Computed values

Calculations on Mg1 S4 V2 (No. 12) (lattice fixed to that of MgV2Se4) with PBEsol yield a magnetic moment of 0.05 μB per atom.
Calculations on F6 Ni1 Sn2 (No. 147) with r2SCAN+rVV10 yield a magnetic moment of 0.22 μB per atom.
Calculations on Er1 Mg2 (No. 227) with HSE06 yield a magnetic moment of 1.13 μB per atom.
With r2SCAN+SOC, we obtain for Ru2Co2PtNi (P4/mmm) a magnetic moment of 1.04 μB per atom.